formula, space group, method, result
Y2RuZn3, R-3m, r²SCAN, shortest Zn–Zn distance 2.65 Å; shortest Ru–Zn distance 2.71 Å; shortest Y–Ru distance 3.10 Å
V5WCr4, #123, r²SCAN, shortest V–Cr distance 2.55 Å; shortest V–W distance 2.63 Å
Ca2Mn12As7, #174, r²SCAN, shortest Mn–As distance 2.48 Å; shortest Ca–As distance 3.04 Å
CaMgB6O8(OH)6·3H2O, #13, r²SCAN, shortest H–O distance 0.97 Å; shortest B–O distance 1.37 Å; shortest Mg–O distance 2.02 Å; shortest Ca–O distance 2.34 Å
Ag3UBr2Cl6, #12, r2SCAN+U, shortest U–Cl distance 2.54 Å; shortest Ag–Br distance 2.62 Å
Ca8AuAs5, #82, r2SCAN+rVV10, shortest Ca–As distance 2.90 Å; shortest Ca–Au distance 3.08 Å
Rb3SiF7, #127, r²SCAN, shortest Si–F distance 1.69 Å; shortest Rb–F distance 2.81 Å
Mn2FeC, P21/c, r²SCAN, shortest Fe–C distance 1.94 Å; shortest Mn–C distance 1.99 Å
La2MgZrO, P4/mmm, r²SCAN, shortest Zr–O distance 2.15 Å; shortest La–O distance 2.67 Å; shortest La–Mg distance 3.42 Å
Sc5NS4, #139, r²SCAN, shortest Sc–N distance 2.11 Å; shortest Sc–S distance 2.54 Å
PtCu8, I4/mmm, r²SCAN, shortest Cu–Cu distance 2.50 Å; shortest Pt–Cu distance 2.59 Å
NaLaGa4, #187, r²SCAN, shortest Ga–Ga distance 2.65 Å; shortest Na–Ga distance 2.94 Å; shortest La–Ga distance 3.08 Å
Cs2NaPa3S8, #160, r2SCAN+rVV10, shortest Pa–S distance 2.68 Å; shortest Na–S distance 2.82 Å; shortest Cs–S distance 3.32 Å
RhZnIn2, #194, r²SCAN, shortest Rh–Zn distance 2.55 Å; shortest Rh–In distance 2.86 Å
CsHgCo2Br8, #148, r2SCAN+U+rVV10, shortest Co–Br distance 2.37 Å; shortest Hg–Br distance 2.79 Å; shortest Cs–Br distance 3.79 Å
La2ScZrSb4, #10, r2SCAN+rVV10, shortest Sc–Sb distance 2.97 Å; shortest Zr–Sb distance 2.97 Å; shortest La–Sb distance 3.21 Å
ZrCuGeSb, #129, r²SCAN, shortest Cu–Sb distance 2.64 Å; shortest Ge–Ge distance 2.74 Å; shortest Zr–Ge distance 2.89 Å
CaMgGa2Al, #119, r²SCAN, shortest Ga–Ga distance 2.47 Å; shortest Ga–Al distance 2.68 Å; shortest Mg–Ga distance 2.68 Å; shortest Ca–Ga distance 3.27 Å
Ba2Mg3In4Al, P-4m2, r²SCAN, shortest Mg–In distance 2.89 Å; shortest In–Al distance 2.90 Å; shortest Ba–In distance 3.66 Å
TbHoCl6, C2, r2SCAN+rVV10, shortest Ho–Cl distance 2.62 Å; shortest Tb–Cl distance 2.65 Å
Sr2Mg4InSn3, #115, r²SCAN, shortest Mg–Sn distance 2.76 Å; shortest Mg–In distance 2.93 Å; shortest Sr–Sn distance 3.62 Å
Zr2Nb4Al3C3, #15, r²SCAN, shortest Nb–C distance 2.15 Å; shortest Zr–C distance 2.34 Å; shortest Al–Al distance 2.77 Å
CaTa6C3S6, #12, r²SCAN, shortest Ta–C distance 2.23 Å; shortest Ta–S distance 2.51 Å; shortest Ca–S distance 2.79 Å
ZrSeSI2, #2, r2SCAN+rVV10, shortest Se–S distance 2.20 Å; shortest Zr–S distance 2.58 Å; shortest Zr–I distance 2.94 Å
Ba5PdAu2O, #36, r²SCAN, shortest Ba–O distance 2.40 Å; shortest Ba–Pd distance 3.11 Å; shortest Ba–Au distance 3.37 Å
SrMnHfN3, #11, r²SCAN, shortest Mn–N distance 1.87 Å; shortest Hf–N distance 2.10 Å; shortest Sr–N distance 2.59 Å
Rb3NaMg2Pb2, #6, r²SCAN, shortest Mg–Pb distance 2.83 Å; shortest Na–Pb distance 3.39 Å; shortest Rb–Pb distance 3.75 Å
LaAg2, Cmcm, r²SCAN, shortest Ag–Ag distance 2.96 Å; shortest La–Ag distance 3.17 Å
La2MnRh4As3, #115, r²SCAN, shortest Rh–As distance 2.44 Å; shortest Mn–Rh distance 2.49 Å; shortest La–As distance 3.22 Å
Cu6Hg3As4S12, #146, r²SCAN, shortest Cu–S distance 2.26 Å; shortest As–S distance 2.28 Å; shortest Hg–S distance 2.54 Å
MnSn2F6, #15, r2SCAN+U, shortest Sn–F distance 2.03 Å; shortest Mn–F distance 2.05 Å
TaNbW2, #216, r²SCAN, shortest Nb–W distance 2.79 Å; shortest Ta–Nb distance 2.79 Å; shortest Ta–W distance 2.79 Å